With PBEsol, we obtain for CdSnPSb (R3m) (at 4 GPa) a volume of 28 Å³/atom.